First-principles data

According to PBEsol, the molybdenum carbide Mo2C (Pnnm) has an average volume per atom of 12.2 Å³/atom.
At the PBEsol level, Sc3RuCu2 (P4/mmm) shows a B_0 of 112 GPa.
At the MACE-MPA-0 (machine-learned potential) level, the Y-Ru-Ni-Zn compound Y2RuNiZn (Imm2) (-1% isotropic strain within the (001) plane) shows a total energy per atom referenced to zero strain of 1.628 meV atom⁻¹ and a ⟨σ_∥⟩ (tension positive) of -1.345 GPa.
According to MN15-L, ordered Sn0.5Ge0.2Si0.3 (R3m) has a density of states within about 0.2 eV of the Fermi energy of 0.141 states/eV per atom.
According to PBEsol, the magnesium cadmium zinc oxide Mg2CdZn2O5 (R-3m) (+1.5% [1-100] uniaxial strain) has a total energy per atom referenced to zero strain of 1.365 meV atom⁻¹ and a longitudinal stress in uniaxial tension (+) or compression (−) of 2.983 GPa.
According to r²SCAN, the Ti-Ag-Al compound Ti2AgAl3 (Cmmm) has a density of states within about 0.2 eV of the Fermi energy of 0.452 states/eV per atom.
According to HSE06, PbB2HfO6 (R-3) has an a of 5.052 Å, a c lattice constant of 16.83 Å, a density ρ of 6.739 g/cm^3 and an average nearest-neighbor distance ⟨d_NN⟩ of 1.567 Å.
At the LDA level, KLuIn2Br6 (R3) (remark: doubtful: it includes the strain energy of another functional's geometry) shows an E_form of -1.53 eV/atom.
At the PBEsol level, the scandium aluminum nitride Sc2AlN3 (P2/m) shows a Debye temperature (elastic) of 940.3 K.
At the DD-RSH-CAM level, MgTiF6 (Fm-3m) (on the lattice of MgZrF6) shows a calculated minimum direct energy gap of 11.37 eV.
According to PET-OMat-S (machine-learned potential), MgHg3STe3 (Amm2) (remark: without LO-TO splitting) has a highest optical phonon frequency at Γ of 256 cm-1.
At the HISS level, ZrGeSb (P4/nmm) (+1% [001] uniaxial strain) shows a density of states within about 0.2 eV of the Fermi energy of 0.273 states/eV per atom, a total energy per atom referenced to zero strain of 1.324 meV atom⁻¹ and a longitudinal stress in uniaxial tension (+) or compression (−) of 2.136 GPa.